First-principles data

4H-silicon carbide (#186), copper dopant on a silicon site (Cu_Si), 4H polytype, charge +1, spin 1, on the hexagonal site of Si, about C1 symmetry, nucleus: C with 3 Si at 1.87 to 1.90 Å and 1 Cu at 2.00 Å, 3.3 Å from the atom with the most spin by DFT-HSE06 -> principal ¹³C hyperfine coupling constant of smallest magnitude 3.72 MHz, ¹³C hyperfine tensor eigenvalue with the second-largest absolute value 7.31 MHz, largest-magnitude principal value of the ¹³C hyperfine tensor 42.6 MHz, core spin-polarisation contribution to the ¹³C Fermi contact term -14.9 MHz